rhombohedral Li3MoO3H3 (R3)
functional: r2SCAN
remark: doubtful
harmonic mean of the directional hole effective masses: 3.145 m_0

monoclinic ordered AgScTe1.5Se0.5 (Pc)
functional: LDA
harmonic mean of the directional hole effective masses: 1.130 m_0

tetragonal FeGa3 (P42/mnm), +2.25% shear strain between [100] and [001]
functional: r2SCAN
remark: doubtful
harmonic mean of the directional hole effective masses: 1.586 m_0

Rh2O3(II)-type In2O3, +2.4% shear strain between [001] and [010]
functional: r2SCAN
remark: doubtful
harmonic mean of the directional hole effective masses: 2.388 m_0

triclinic Cs2CdPbO4 (P-1)
functional: r2SCAN
remark: doubtful
harmonic mean of the directional hole effective masses: 1.775 m_0

inverse spinel Mg2TiO4 (Imma), +1.5% biaxial strain in the (010) plane
functional: PBEsol
harmonic mean of the directional hole effective masses: 1.216 m_0
energy relative to the unstrained structure: 4.265 meV per atom
average in-plane stress (σ_xx + σ_yy)/2 (tensile > 0): 4.447 GPa

monoclinic YNaSn2S4 (P2/m)
functional: r2SCAN
harmonic mean of the directional hole effective masses: 0.389 m_0

rhombohedral perovskite LaAlO3, +1.2% shear strain between [1-100] and [11-20]
functional: PBEsol
remark: doubtful
harmonic mean of the directional hole effective masses: 1.477 m_0

Sr2PbB3P3O15 (C2), +1% uniaxial strain along [100]
functional: r2SCAN
remark: doubtful
harmonic mean of the directional hole effective masses: 1.661 m_0

monoclinic Al2SSeTe (Cm)
functional: vdW-DF2
harmonic mean of the directional hole effective masses: 0.837 m_0
G_VRH: 17.64 GPa
modulus of elasticity (Hill average): 43.73 GPa
polycrystalline Poisson's ratio ν (Hill average): 0.239
longitudinal wave speed c_L in a polycrystal: 3.902 km s⁻¹

alpha-B2O3, -3% uniaxial strain along [0001]
functional: LDA
remark: doubtful
harmonic mean of the directional hole effective masses: 3.640 m_0

rhombohedral HfZr2S3Se3 (R3)
functional: rev-vdW-DF2
harmonic mean of the directional hole effective masses: 0.291 m_0

CdZn7O8 (P3m1)
functional: vdW-DF-cx
harmonic mean of the directional hole effective masses: 0.399 m_0

monoclinic ordered Mg0.5Cd0.5Te0.25Se0.75 (Pm)
functional: PBEsol
harmonic mean of the directional hole effective masses: 0.304 m_0
energy per atom referenced to the C2 atomic arrangement: 0.487 meV per atom

rhombohedral LaBr3 (R-3)
functional: r²SCAN+D3(BJ)
harmonic mean of the directional hole effective masses: 1.391 m_0
G_VRH: 2.88 GPa
modulus of elasticity (Hill average): 7.76 GPa
stiffness matrix element C11: 16.15 GPa
stiffness matrix element C12: 12.71 GPa

rhombohedral TlUF6 (R-3)
functional: LDA+U
harmonic mean of the directional hole effective masses: 1.006 m_0
largest local spin magnetic moment μ_spin: 0.842 μB

PbFCl, two-dimensional (2D) nanosheet
functional: r2SCAN
harmonic mean of the directional hole effective masses: 0.948 m_0
average in-plane Young's modulus Y_2D: 53.53 N/m

trigonal Lu2CN2O2 (P-3m1)
functional: r²SCAN-L
harmonic mean of the directional hole effective masses: 2.188 m_0

monoclinic Zn2TaN3 (C2/m)
functional: r2SCAN
harmonic mean of the directional hole effective masses: 0.533 m_0

orthorhombic ScInO3 (Pmn21)
functional: HSE06
remark: doubtful
harmonic mean of the directional hole effective masses: 2.543 m_0

paraelectric LiNbO3
functional: vdW-DF
harmonic mean of the directional hole effective masses: 1.843 m_0

Ge2H6O2S (Cmcm), -2.25% uniaxial strain along [010], other dimensions held
functional: TPSS
remark: doubtful
harmonic mean of the directional hole effective masses: 1.554 m_0

Na2K2ZnBi2 (R-3m)
functional: optB88-vdW
harmonic mean of the directional hole effective masses: 0.805 m_0

monoclinic CdClI (P21/m), +3.6% uniaxial strain along [001]
functional: rev-vdW-DF2
harmonic mean of the directional hole effective masses: 0.667 m_0
energy relative to the unstrained structure: 4.216 meV per atom
σ (uniaxial, tension positive): 1.194 GPa